Simulation summary

mBEEF run on Ti2Co8Zn3InGa2 (I4/mmm), at the lattice parameters of Ti2Rh8Zn3InGa2 finished: density of states within about 0.4 eV of the Fermi energy = 0.483 states/eV per atom
DFT-PBEsol run on MnFeCo2Pb2 (Pmc21), at the lattice parameters of MnFeCo2Ge2 finished: density of states within about 0.4 eV of the Fermi energy = 0.914 states/eV per atom, spin polarisation near the Fermi level = -32.99 %, largest on-site spin moment = 2.437 Bohr magnetons
DFT-r2SCAN run on Nb3Co8Pt (P3m1), at 3 gigapascals finished: density of states within about 0.4 eV of the Fermi energy = 1.101 states/eV per atom, spin polarisation near the Fermi level = -29.18 %, largest on-site spin moment = 1.729 Bohr magnetons
WC run on Pd3Ge (I4/mcm), at 9 gigapascals (remark: doubtful: the average over energy may be far from the value at the Fermi level itself, and can even change the other way) finished: density of states within about 0.4 eV of the Fermi energy = 0.303 states/eV per atom
DFT-PBEsol run on TaVAl6 (Cmmm) finished: density of states within about 0.4 eV of the Fermi energy = 0.252 states/eV per atom
DFT-r2SCAN run on bismuth monosulfide (P-3m1), under +1.2% shear between [1-100] and [0001] (remark: doubtful) finished: density of states within about 0.4 eV of the Fermi energy = 0.137 states/eV per atom
DFT-r2SCAN run on MgCdScN (P21/m), Pm ordering, 56% unlike pairs finished: density of states within about 0.4 eV of the Fermi energy = 0.494 states/eV per atom, E − E(P2/m ordering) = 6.332 meV atom⁻¹
TASK run on Sn9Si7 (P3m1), -1.5% isotropic strain within the (0001) plane finished: density of states within about 0.4 eV of the Fermi energy = 0.129 states/eV per atom
vdW-DF-cx run on D024 TiPt3 (P63/mmc), +1.5% isotropic strain within the (10-10) plane finished: density of states within about 0.4 eV of the Fermi energy = 0.550 states/eV per atom
DFT-r2SCAN run on PdFe5B2 (Immm), non-spin-polarized finished: density of states within about 0.4 eV of the Fermi energy = 1.374 states/eV per atom, energy relative to the ferromagnetically initialized state = 692.4 meV per Fe atom
optPBE-vdW run on Sr8InN4 (R-3m) finished: density of states within about 0.4 eV of the Fermi energy = 0.443 states/eV per atom
rev-vdW-DF2 run on GeSn3S6Te2 (P3m1), +3.38% shear strain between [11-20] and [1-100] (remark: doubtful: the average over energy may be far from the value at the Fermi level itself, and can even change the other way) finished: density of states within about 0.4 eV of the Fermi energy = 0.350 states/eV per atom
DFT-r2SCAN run on Ti2SiMoC4 (P3m1), -3% isotropic strain within the (0001) plane finished: density of states within about 0.4 eV of the Fermi energy = 0.339 states/eV per atom, total energy per atom referenced to zero strain = 24.68 meV atom⁻¹, average in-plane stress (tensile positive) = -11.07 GPa
r2SCAN+D3(BJ) run on Sn4SSe6Te (P3m1), +4.5% axial strain along [11-20] at fixed cross-section finished: density of states within about 0.4 eV of the Fermi energy = 0.125 states/eV per atom, total energy per atom referenced to zero strain = 14.58 meV atom⁻¹, uniaxial stress σ (positive in tension) = 3.779 GPa
PBEsol+SOC run on URh2Ge2 (I4/mmm), +2.4% axial strain along [100] at fixed cross-section finished: density of states within about 0.4 eV of the Fermi energy = 1.426 states/eV per atom, largest on-site spin moment = 1.652 Bohr magnetons, maximum absolute local orbital moment = 2.798 Bohr magnetons
HSEsol run on Zr6CuAuAl4 (I4/mmm) finished: density of states within about 0.4 eV of the Fermi energy = 0.565 states/eV per atom
DFT-PBEsol run on FePt4Pd (P4/mmm), spins parallel (remark: doubtful) finished: density of states within about 0.4 eV of the Fermi energy = 1.227 states/eV per atom
MVS run on TaVSe5 (P-1) finished: density of states within about 0.4 eV of the Fermi energy = 0.522 states/eV per atom
DFT (LDA) run on CrRu2Ni9 (P4/mmm) finished: density of states within about 0.4 eV of the Fermi energy = 1.769 states/eV per atom, spin polarisation near the Fermi level = 12.70 %, largest on-site spin moment = 2.178 Bohr magnetons
optB88-vdW run on Ta2Ni5Pd5 (Pmmm), -3% [010] uniaxial strain finished: density of states within about 0.4 eV of the Fermi energy = 0.760 states/eV per atom
DFT-PBEsol run on Zr6O3N (R32), R32 order with 50% unlike pairs finished: density of states within about 0.4 eV of the Fermi energy = 0.415 states/eV per atom, E − E(R3 ordering) = 4.323 meV atom⁻¹
DFT-r2SCAN run on La8Cu2Ag (C2/m), at the lattice parameters of La8Au2Ag finished: density of states within about 0.4 eV of the Fermi energy = 1.053 states/eV per atom
DFT-PBEsol run on RhGa2O6 (Pnnm) finished: density of states within about 0.4 eV of the Fermi energy = 0.564 states/eV per atom
vdW-DF2 run on Pb3Ge12Si (R3m) finished: density of states within about 0.4 eV of the Fermi energy = 0.121 states/eV per atom